Simulation summary

amorphous InGaZnO$_4$ (a-InGaZnO$_4$), Zn atom (neighbours O at 1.88, 1.92, 1.98 and 2.18 Å; nearest metal In at 3.00 Å; 1.92 Å from the defect) at an O vacancy (charge +1; the missing O was bonded to 1 In and 3 Zn; nearest metals Zn at 1.9 Å, Zn at 2.0 Å, In at 2.2 Å, Zn at 2.4 Å and Ga at 3.4 Å) by HSE06 on r²SCAN geometries (remark: not checked against measurements; a learned potential made the glass; it may ionize in a larger cell; the isotropic part lacks core polarization; this form is never the stable one in HSE06) -> isotropic ⁶⁷Zn hyperfine coupling 34.6 MHz, principal ⁶⁷Zn hyperfine value (smallest in size) 32.8 MHz, principal ⁶⁷Zn hyperfine value (middle in size) 33.0 MHz, principal ⁶⁷Zn hyperfine value (largest in size) 37.9 MHz